Computed values

crystal	symmetry	system	method	remark	result
the reaction cyclo[CH2CH2CH2CHCH]* → cyclo[CH2CH2CHCHCH]* + H* on Si/Ti-terminated C54-TiSi2(131) (axes a < b < c)	-	-	rev-vdW-DF2	-	breaking C-H bond distance at the TS 1.59 angstrom; ν_imag of the transition state (magnitude, slab frozen) 854 cm^-1; net atomic Bader charges summed over the adsorbate in the transition state -1.06 e; ZPE difference between transition state and initial state -0.16 eV
V_O + Cl near the interface of o-Hf0.5Zr0.5O2(100) on amorphous Al2O3	-	0.7 Å into the amorphous Al2O3 from interface 1	HSE06	one site in one model; shallow levels aren't counted	stable charge across the gap of orthorhombic Hf0.5Zr0.5O2 1 e
7.6×10²⁰ cm⁻³ Se-doped SiC (polytype 3C, F-43m, C-site dopant fraction 1.56%)	-	periodic array of neutral dopants, at the undoped r2SCAN lattice, no spin-orbit coupling	TASK on r2SCAN geometries	not checked against measurements	ΔE_VBM (doped minus undoped, host cores aligned) -0.041 eV; band-unfolding weight of the VBM state 99 %; atom-projected weight of Se at the valence band edge E_V 1.0 %; ΔE_C on doping (host-core aligned) -0.153 eV; CBM spectral weight 98 %; Se contribution to the conduction band minimum 1.7 %
adsorbate-free Au(111) surface	-	ordered monolayer of the carboxylic acid C12H24O3 (R-COOH → RCOO* + ½ H2, R = 11-hydroxyundecyl), 3.92 molecules per nm², 2 per cell	r2SCAN+rVV10 on rev-vdW-DF2 geometries	this kind of calculation missed its lab check; such changes were mostly too negative; without the herringbone reconstruction	ΔWF upon coating -0.24 eV
anatase TiO2:Er,Ta (1 Er and 1 Ta at Ti sites, 16-formula-unit cell)	-	lowest arrangement found, stress-free, space group P1	r2SCAN+rVV10	not checked against measurements; 4f levels left out	calculated band gap 2.52 eV
Ge(OH)F2-GeH3 + H2O2 reaction in water (Ge–Ge bond oxidation, Ge cluster model)	-	3 further explicit waters, etchant at 1 mol/L, multistep oxidation	LC-ωPBE-D3(BJ)/SMD//B3LYP-D4	this method missed its lab check	G_rel of the reactant complex (RC) at 25 °C, with the infinitely separated reactants set to zero 29.2 kJ mol⁻¹; ΔG(TS1) relative to reactants at infinite separation, Ge-O forms, Ge-Ge breaks, 2 H transfers, 25 °C 80.6 kJ mol⁻¹; Gibbs energy of the first intermediate relative to the separated reactants (with the bond broken and nothing in its place, 25 °C) 61.3 kJ/mol; ΔG(separated reactants → intermediate 2) at 25 °C (bond cleavage with no replacement) 52.0 kJ mol⁻¹; Gibbs energy of the third transition state relative to the separated reactants (Ge-O forms, O-O breaks and 3 H transfers, 25 °C) 144.2 kJ/mol; Gibbs free energy change from the separated reactants to the product complex at 25 °C -344.7 kJ mol⁻¹
O-deficient, Ho-doped monoclinic Hf0.5Zr0.5O2 (P21/c), 18.8% of cation sites holding Ho and 4.69% of O sites empty for charge neutrality	-	stress-free, one quasi-random Hf13Zr13Ho6O61 cell	r2SCAN+rVV10	-	average effective coordination number of Ho 6.6; average bond length of Ho 2.278 angstrom; average effective coordination number of Hf 6.6; average bond length of Hf 2.126 angstrom; average effective coordination number of Zr 6.2; average bond length of Zr 2.122 angstrom
gaseous WHEt5	-	name: pentaethylhydridotungsten	r2SCAN-D4//ωB97X-D3(BJ)	not checked against measurements	IP_vert 7.85 eV; first adiabatic ionization energy (cation relaxes to a rearranged structure) 5.46 eV; E(neutral) − E(anion) with both at the neutral equilibrium geometry 0.25 eV; AEA (anion rearranges) 0.98 eV; vertical photodetachment energy of the anion in its rearranged form 1.45 eV
pre-reaction complex of the gas-phase insertion HfI4 + SiHCl → Hf(SiHClI)I3	-	singlet	ωB97X-D3(BJ)	-	entropy difference ΔS vs. free reactants (298 K, 1 bar) -151.5 J/(mol K); r(Hf–H) for the extra bond linking the two reactants 2.06 angstrom; Mayer bond order for the additional inter-reactant Hf-H bond 0.30; Hirshfeld group charge Q of the atoms originating from the first reactant 0.11 e
gas-phase dissociative ionization e⁻ + NbCl4(NHMe) → NbCl4⁺ + NHMe + 2 e⁻	-	-	CCSD(T)//ωB97X-D3(BJ)	not checked against measurements; some of this molecule's thresholds have a large triples correction	thermochemical threshold E_th(0 K) 10.52 eV
O vacancy with added H near the amorphous HfO2/amorphous Al2O3 interface	-	1.9 Å into the amorphous HfO2 from interface 1	TASK	one site in one model; a metastable level in HSE06; the passivant doesn't stay bonded at the defect; a nearby site is lower; a lower state of another sort isn't counted; includes a wider rearrangement of the stack; its depth differs with its charge; the same calculation in HSE06 missed its lab check	thermodynamic charge-state transition energy (+3/+2) measured from the valence band top of amorphous HfO2 4.42 eV
SiH3Cl* dissociation to SiH3* and Cl* on the Ni/Si-terminated NiSi(111) surface at a preadsorbed PF3 coverage of 2.6 nm⁻²	-	1.16 nm² cell	harmonic transition-state theory on r2SCAN+rVV10//rev-vdW-DF2	the same calculation in rev-vdW-DF2 missed its lab check on clean surfaces' barriers; any barrier to entering the layer is left out	log10 of the probability of reaction per impinging gas molecule at 300 °C, provided the layer does not block it -5.6
the aqueous cleavage of the Ge-O bond of Ge(OH)3-OSiH3 (a cluster model of SiGe's oxide) by HF	-	no further explicit waters, etchant at 1 mol/L, associative path	PBE0-D3(BJ)/SMD//B3LYP-D4	this method missed its lab check	G_rel of the reactant complex (RC) at 25 °C, with the infinitely separated reactants set to zero 3.3 kJ mol⁻¹; Gibbs free energy of the first transition state (Ge-F bond formation and H transfer) relative to the separated reactants at 25 °C 68.9 kJ mol⁻¹; free energy of intermediate 1 (adduct) at 25 °C with respect to the separated reactants -5.7 kJ mol⁻¹; ΔG‡(TS2, H transfer) measured from the separated reactants at 25 °C 67.8 kJ mol⁻¹; relative free energy at 25 °C of the adduct formed as the second intermediate, with the sum of the isolated reactants set to zero 12.3 kJ mol⁻¹; TS3 free energy vs. free reactants (Ge-O bond rupture, 25 °C) 11.1 kJ mol⁻¹
non-crystalline In–Ga–Zn oxide with [In]:[Ga]:[Zn] = 1:2:1	-	O atom (bonded to 1 In, 1 Ga and 2 Zn; 2.95 Å from the defect) at an O vacancy holding one H (charge -1; as H on metal; the missing O was bonded to 2 In and 1 Ga; nearest metals Zn at 1.6 Å, Ga at 1.7 Å, In at 2.3 Å, In at 2.5 Å and In at 3.7 Å)	LAK on r2SCAN geometries	such values missed their lab check; a learned potential made the glass; metals trap two of the electrons, and in HSE06 such forms are almost never as stable as charge +1	electric quadrupole coupling constant C_Q of the O-17 nucleus 2.71 MHz
clean Ge(001)-(2×1) surface, ε_xx = ε_yy = −3.0%	-	neutral Ga atom on Ge's site, 1.20 nm² cell	r2SCAN+rVV10	-	mean bond length ⟨d(Ga–host)⟩ for Ga at a site in the 6th atomic layer 2.40 angstrom; ⟨d(Ga–host)⟩, layer 9 2.39 angstrom
trimolybdenum silicide	Pm-3n	sodium interstitial (Na_i)	r2SCAN	not checked against measurements	E_sol(Na) vs. bulk Na 9.62 eV
hydroxylated α-Al2O3(0001), with 15.3 bridging OH per nm²	-	one impact of a neutral 25 eV Ar atom, incident along the normal, aimed at a point 0.1 Å from the highest Al atom, on a line that passes 1.63 Å from H 0.8 Å above the top and 1.67 Å from H 0.8 Å above the top, slab at 0 K, at the moment of the greatest force on the projectile	r2SCAN molecular dynamics	the total energy wasn't well conserved; one trajectory, not a mean	E_kin of the projectile 3.29 eV
α-cristobalite SiO2(101) with 4.9 single Si-OH groups per nm²	-	reaction O-WCl4* + H2S → O-WCl3(SH)* + HCl (co-reactant's ligand exchange; following O-H* + WCl5 → O-WCl4* + HCl; the grafted W is bonded to one O and one OH of the surface), 1.63 nm² cell	HSE06-D3(BJ)//r2SCAN+rVV10	r2SCAN+rVV10 missed its lab check on barriers; the saddle may be that of another motion	surface reaction barrier from the adsorbed reactant, E_act 0.77 eV; transition-state energy relative to the separated reactants -0.20 eV; reverse barrier from the adsorbed products 0.02 eV; effective energy barrier including the desorption step (largest climb from any state to any later state) 0.87 eV
non-crystalline In–Ga–Zn oxide with [In]:[Ga]:[Zn] = 2:3:1	-	Ga atom (bonded to 4 O at 1.79 to 1.95 Å), defect-free, quenched sample 8	r2SCAN with semicore states	such values missed their lab check; a learned potential made the glass	⁷¹Ga quadrupolar coupling constant C_Q -33.0 MHz
amorphous Ga2O3	-	reaction Ga-O + H2 → Ga-H + H-O of one molecule with one Ga-O bond, at one 1.92 Å bond picked as typical, with the attacked Ga bonded to 5 O, and the leaving O to 3 Ga at angles of 113° and 115° to the bond, with the molecule beside it, before it reacts	r2SCAN+rVV10	a learned potential made the glass	internuclear distance r between the attacked gallium and the leaving oxygen 1.92 angstrom; interatomic distance from the attacked Ga center to the attacking H of the reacting molecule 3.52 angstrom; distance between the attacking H of the molecule and the transferred H 0.75 angstrom; distance of the transferred hydrogen atom from the leaving oxygen atom 2.93 angstrom
polar orthorhombic (Pca21) HfO2 with S on 1.56% of the anion sites	-	stress-free, Hf32O63S cell, single domain, axis 1 the long one and 3 along the polarization as counted from fluorite	PBEsol	not checked against measurements	elastic stiffness coefficient c11 (Voigt notation) 387 GPa; elastic stiffness coefficient c22 (Voigt notation) 385 GPa; elastic stiffness coefficient c33 (Voigt notation) 372 GPa; elastic stiffness coefficient c23 (Voigt notation) 129 GPa; elastic stiffness coefficient c13 (Voigt notation) 115 GPa; elastic stiffness coefficient c12 (Voigt notation) 155 GPa
(010) surface of brookite (Pbca) TiO2	-	long axis a, with water at a chemical potential of -1.0 eV from a free molecule's energy at 0 K, lowest termination found	r2SCAN+rVV10	this method missed its lab check	excess surface energy 1.04 J m⁻²
CuAu-I ordered InGaAs2	P-4m2	Au on Ga's site, net spin 0 μB at charge 0 and 1 μB at charge -1	r2SCAN	the spin is unsure; from an extrapolated curve; such barriers missed their lab check, and real ones can be far lower	ΔE_b for hole capture, q = -1 (classical, from potential energy curves along the configuration coordinate) 0.12 eV
OH-functionalized amorphous InGaZnO4 (6.9 groups/nm²)	-	reaction O-H* + GaCl3 → O-GaCl2* + HCl (first ligand exchange), 1.16 nm² cell	HSE06-D3(BJ)//r2SCAN+rVV10	not checked against measurements; one patch of a glass that a learned potential made	E(separated products) − E(separated reactants) -0.92 eV; overall reaction energy at the most favourable site found (isolated reactants → isolated products) -1.01 eV; pre-desorption reaction energy E_rxn (vs. separated reactants) -1.31 eV; desorption energy of the gas-phase product 0.38 eV